When Mg-Zr co-doped wurtzite GaN with 16.7% Mg and 16.7% Zr on the cation sites ((0001)-oriented film at 0% biaxial strain, single Ga₃₂Mg₈Zr₈N₄₈ special quasirandom structure, monodomain) is calculated with LDA (remark: not checked against measurements), the elastic constant C11 is 282 GPa, the elastic constant C12 is 135 GPa, the elastic constant C13 is 115 GPa, the elastic constant C33 is 241 GPa and the elastic constant C44 is 75 GPa.

We ran TASK on missing O atom with 2 H atoms added, near the boundary of amorphous HfO₂ on amorphous In₂O₃ (a-In₂O₃ side of interface 1, d = 1.3 Å) (remark: one site in one model; shallow levels aren't counted; the passivant doesn't stay bonded at the defect; a nearby site is lower; a lower state of another sort isn't counted) and found that its thermodynamically stable charge state with EF at the valence band maximum of amorphous In₂O₃ is 4 e and its stable defect charge for the Fermi level at the bottom of the conduction band of amorphous In₂O₃ is 2 e.

We ran ωB97M-V/SMD//B3LYP-D4 on the aqueous oxidation of the Si-H bond of Si(SiH3)(CH3)(OH)-H (a cluster model of silicon with carbon) by peracetic acid (3 further explicit waters, etchant at 1 mol/L, multistep oxidation) (remark: this method missed its lab check; the change with temperature is unreliable; a lower path may exist) and found that its maximum Gibbs energy rise from the reactants or any minimum to a later transition state at 80 °C is 130.3 kJ/mol and its decadic logarithm of the Eyring–Polanyi rate per bond in s⁻¹ at 80 °C with etchant at 1 mol dm⁻³ is -6.4.

We ran DD-PBE0 on r2SCAN geometries on an extra Co atom in hydrogenated amorphous silicon nitride (SiN:H) with 20% H (charge -1, Fermi level at mid-gap, mean over cells' lowest sites) (remark: not checked against measurements; the glass is a bond-switching model; this method may prefer other sites) and found that its solution energy relative to a free Co atom is -1.21 eV.

When an oxygen–silicon divacancy in alpha-quartz SiO₂ (total magnetization (μB): 1 for q = -1, 0 for q = -2) is calculated with r²SCAN (remark: it has rearranged away from the named sites; from an extrapolated curve; such barriers missed their lab check, and real ones can be far lower), the classical barrier for hole capture at charge state -2 (configuration-coordinate diagram) is 1.81 eV.

We ran r²SCAN on an O atom (bonded to 1 Ga and 2 Zn; 3.94 Å from the defect) at interstitial H (charge -1; as H on metal; nearest metals Ga at 1.6 Å, Zn at 2.0 Å, Zn at 2.8 Å, Zn at 2.9 Å and Zn at 3.1 Å) in a-GaZnO (Ga:Zn = 1:5) (remark: not checked against measurements; a learned potential made the glass; usually not the lowest form at this charge; includes a lasting rearrangement of the glass; without the cell's charged background, about 0.2 eV higher per unit of positive charge; with the core hole its sign may differ) and found that its initial-state chemical shift of the O 1s binding energy from its mean in the defect-free film is -0.12 eV and its initial-state contribution to the O 1s binding energy shift, referenced to the same atom with no defect present is 0.04 eV.

We ran PBE0-D3(BJ)//ωB97X-D3(BJ) on gaseous TaCl3⁻ (quartet, anion of: tantalum trichloride) (remark: a ground state's spin is unsure) and found that its ΔE_elec (doublet − quartet) is 0.31 eV.

When a surface Ti atom (bonded to 5 N, and to I of the adsorbate; 0.1 Å below the adsorbate-free surface's top heavy atom) beside intact adsorbed EtI on clean TiN(100) surface (adsorbed at a surface density of 0.86 × 10¹⁴ per cm²) is calculated with PBEsol ΔSCF on r2SCAN+rVV10 geometries (remark: its lab check passed, but had no case like this; its calibration, in a metal, may not carry over), the Ti 2p3/2 binding energy (referenced to the Fermi level, calibrated to one measured line) is 454.82 eV.

We ran r2SCAN + Boltzmann transport with electron-phonon scattering on C11b Ti₂Pd (remark: this method missed its lab check) and found that its a-axis phonon-limited resistivity at 295 K is 13.7 uOhm cm, its phonon-limited electrical resistivity along c at 295 K is 19.7 uOhm cm, its resistivity due to phonon scattering at T = 295 K (1/σ_avg, with σ averaged over directions) is 15.2 uOhm cm and its electron mean free path λ at 295 K, from the ρλ product and the phonon-limited resistivity is 7.31 nm.

We ran PBEsol on r2SCAN geometries on amorphous Ti₄₇N₃₃O₂₀ with one added Ta atom (initially placed in the largest voids and relaxed, averaged over sites) (remark: the same calculation in r2SCAN missed its lab check; a learned potential made the glass; single hops understate the barrier to diffusion) and found that its single-hop diffusion barrier, easiest hop is 1.39 eV and its solution energy at the transition state of the lowest-barrier hop (bulk Ta reference) is 1.62 eV.

We ran CCSD(T)//ωB97X-D3(BJ) on the gas-phase dissociation ZnH2 → ZnH + H (remark: not checked against measurements) and found that its bond dissociation energy at 0 K is 3.38 eV.

We ran harmonic transition-state theory on r2SCAN+rVV10//rev-vdW-DF2 on the reaction TiI* → Ti* + I* on Si/Ti-terminated C54-TiSi2(131) (axes a < b < c) (remark: the same calculation in rev-vdW-DF2 missed its lab check on barriers) and found that its log10 of the forward rate coefficient in s⁻¹ at 200 °C is 4.1, its log10 of the forward rate coefficient in s⁻¹ at 300 °C is 5.5, its log10 of the forward rate coefficient in s⁻¹ at 400 °C is 6.5 and its log10 of the site-normalized backward rate constant in s⁻¹ at unit coverages, 300 °C is 12.5.